{"compound": "In3Ga3PSb5", "space_group": "Pmm2", "system": "-2.4% biaxial strain in the (001) plane", "method": "HSE", "calculated band gap [eV]": 0.00}
{"compound": "orthorhombic MnFe5GeGa", "space_group": "Amm2, orthorhombic", "system": "uniaxial strain ∥ [010]: +1.5%, transverse dimensions constant", "method": "GGA-PBEsol", "density of states within about 0.2 eV of the Fermi level [states/eV per atom]": 0.835, "spin polarisation near the Fermi level [%]": 14.32, "largest spin moment on one atom [μB]": 2.207, "energy relative to the unstrained cell [meV/atom]": 2.241, "uniaxial stress, positive in tension [GPa]": 4.087}
{"compound": "orthorhombic Zr2Rh4NiPd", "space_group": "Cmmm, orthorhombic", "method": "vdW-DF-C09", "density of states within about 0.2 eV of the Fermi level [states/eV per atom]": 1.054}
{"compound": "RhCo7", "space_group": "Fm-3m", "method": "GGA-PBEsol", "longitudinal speed of sound in a polycrystal [km/s]": 6.326, "transverse speed of sound in a polycrystal [km/s]": 3.443, "elastic Debye temperature [K]": 515.5}
{"compound": "LiPt4PdSb", "space_group": "P4/mmm", "method": "r²SCAN", "formation energy [eV per atom]": -0.38}
{"compound": "orthorhombic Ca2Rh", "space_group": "Pnma, orthorhombic", "method": "optB88-vdW", "density of states within about 0.4 eV of the Fermi level [states/eV per atom]": 0.498, "energy relative to the Fm-3m structure [meV/atom]": -90.20}
{"compound": "orthorhombic Ga2TaSbO8", "space_group": "Cmmm, orthorhombic", "method": "r²SCAN", "volume [Å³ per atom]": 10.9}
{"compound": "Au3Pd", "space_group": "I4/mmm", "method": "r2SCAN+SOC", "density of states within about 0.2 eV of the Fermi level [states/eV per atom]": 0.315, "mean Fermi velocity [10⁵ m/s]": 9.345}